| crystal | symmetry | case | functional | lattice thermal conductivity in its best direction at 50 K by the Boltzmann equation in HSE06 [W/(m K)] | mean lattice thermal conductivity with one isotope of each element at 50 K by the Boltzmann equation in HSE06 [W/(m K)] | share of the heat-carrying phonons' scattering that is by four-phonon collisions at 50 K by the Boltzmann equation in HSE06 [%] | free path beyond which half of the heat is carried at 50 K by the Boltzmann equation in HSE06 [nm] | lattice thermal conductivity along a at 50 K by the Boltzmann equation in HSE06 [W/(m K)] | lattice thermal conductivity along b at 50 K by the Boltzmann equation in HSE06 [W/(m K)] |
|---|---|---|---|---|---|---|---|---|---|
| Li3PaO4 | I4/mmm | temperature: 50 | HSE06 | 7.44 | 6.01 | 27.7 | 139.2 | 7.44 | 7.44 |